PBE predicts that rock-salt LaTe [Fm-3m] has a density of states within about 0.2 eV of the Fermi energy of 0.730 states/eV per atom, a Fermi velocity averaged over the Fermi surface of 6.115 10⁵ m/s, a Hill shear modulus of 21.94 GPa, an E_VRH of 58.12 GPa, a C11 of 139.7 GPa and a C12 of 12.90 GPa.
PBEsol gives AlMn [Pm-3m] a density of states within about 0.2 eV of the Fermi energy of 1.000 states/eV per atom, a Fermi velocity averaged over the Fermi surface of 2.645 10⁵ m/s, a spin polarization ratio near the Fermi energy of -81.96 %, a maximum local spin moment of 1.798 μB, a direction-averaged Drude plasma frequency of 4.745 eV and an orientationally averaged ρλ figure of merit of 8.027 10⁻¹⁶ Ω m². Measurements on AlMn (τ, P4/mmm) find an ordered moment of 1.94 μB (for Mn).
PBE gives Cu2NiSn [Amm2] (+1% (001) biaxial strain) a density of states within about 0.2 eV of the Fermi energy of 0.431 states/eV per atom.
LDA predicts that C4CrTi4V [C2/m] (under biaxial strain of -3.6% in the (001) plane, other dimensions fixed) has a density of states within about 0.2 eV of the Fermi energy of 0.442 states/eV per atom, a total energy per atom referenced to zero strain of 49.28 meV/atom and a ⟨σ∥⟩ (tension positive) of -22.56 GPa.
PBEsol predicts that InNi2Sb [P2_1] (P = 4 GPa) has a density of states within about 0.2 eV of the Fermi energy of 0.467 states/eV per atom.
LDA gives HfMo3N4 [C2/m] a density of states within about 0.2 eV of the Fermi energy of 0.377 states/eV per atom.
LDA gives cubic perovskite PbMoO3 [Pm-3m] (at 2 GPa) a density of states within about 0.2 eV of the Fermi energy of 0.384 states/eV per atom.
rev-vdW-DF2 gives CuO4Sn3 [P4mm] (under biaxial strain of +3% in the (001) plane, other dimensions fixed) a density of states within about 0.2 eV of the Fermi energy of 0.253 states/eV per atom, a total energy per atom referenced to zero strain of 17.32 meV/atom and a ⟨σ∥⟩ (tension positive) of 5.427 GPa.
r2SCAN gives CuZr [Cm] a density of states within about 0.2 eV of the Fermi energy of 0.937 states/eV per atom.
PBE predicts that Cr3O6Ti [R3] ([1-100]–[0001] shear strain: +4.5%) has a density of states within about 0.2 eV of the Fermi energy of 0.390 states/eV per atom, a spin polarization ratio near the Fermi energy of -93.84 %, a maximum local spin moment of 2.347 μB, a total energy per atom referenced to zero strain of 6.293 meV/atom and a shear component of the stress tensor of 4.694 GPa.
PBEsol gives BHf4Mo2N [P-3m1] a density of states within about 0.2 eV of the Fermi energy of 0.925 states/eV per atom.
PBE+D3(BJ) predicts that WNbSSe3 [P3m1] has a density of states within about 0.2 eV of the Fermi energy of 0.492 states/eV per atom.
PBE gives Sc2SeTe2 [P-6m2] (-2% (0001) biaxial strain) (remark: doubtful) a density of states within about 0.2 eV of the Fermi energy of 0.064 states/eV per atom.
rev-vdW-DF2 predicts that Ga3Li [Pm-3m] has a density of states within about 0.2 eV of the Fermi energy of 0.377 states/eV per atom, a Hill shear modulus of 18.32 GPa, an E_VRH of 48.62 GPa, a C11 of 78.09 GPa, a C12 of 31.15 GPa and a C44 of 15.51 GPa.
LDA predicts that Cr3Pb [Pm-3n] (remark: doubtful) has a density of states within about 0.2 eV of the Fermi energy of 0.945 states/eV per atom.
r2SCAN+rVV10 predicts that Ga2Ge2Te5 [P-3m1] (+3% (0001) biaxial strain) (remark: doubtful) has a density of states within about 0.2 eV of the Fermi energy of 0.323 states/eV per atom and a total energy per atom referenced to zero strain of 13.52 meV/atom.